{"formula": "orthorhombic HfPtGe2(100) surface", "sg": "Pmn21, No. 31", "case": "5.7-Å-thick slab", "xc": "AM05", "workfunction [eV]": 4.2}
{"formula": "trigonal Ge2SbGaTe5", "sg": "P3m1, No. 156", "case": "zinc at the gallium position, 1 out of 4", "xc": "PET-OMat-S (machine-learned potential)", "remark": "doubtful: it includes the strain energy of another functional's geometry", "ΔE_sub [eV]": 0.0}
{"formula": "tetragonal BaNi2P2(100) surface", "sg": "I4/mmm, No. 139", "case": "7.9-Å-thick slab", "xc": "GGA-PBE", "surface energy per unit area [J/m^2]": 0.8}
{"formula": "monoclinic HfTaTe4", "sg": "P2/m, No. 10", "case": "two-dimensional (2D) nanosheet, 1 monolayer", "xc": "PBE+rVV10L", "remark": "doubtful: it includes the strain energy of another functional's geometry", "formation energy per atom [eV/atom]": -0.4}
{"formula": "orthorhombic CoPd2Ni(110) surface", "sg": "Pmm2, No. 25", "case": "6.4-Å-thick slab", "xc": "RPBE", "mean density of states in a window of roughly ±0.2 eV centred on EF [states/eV per atom]": 1.305, "spin polarisation in the vicinity of the Fermi level [%]": -71.58, "maximum local spin moment [Bohr magnetons]": 2.026}
{"formula": "diamond cubic elemental silicon(001) surface", "case": "slab thickness 8.2 Å, H-passivated", "xc": "LDA", "E_vac − E_CBM [eV]": 3.8}
{"formula": "cubic ordered Hf0.75Ti0.25N", "sg": "Pm-3m, No. 221", "xc": "LDA", "bulk elastic modulus [GPa]": 302}
{"formula": "Pt3NiSi4", "sg": "Pm", "case": "neutral Ni interstitial, 32-atom cell, from the pure elements", "xc": "r²SCAN", "defect formation energy [eV]": 0.3}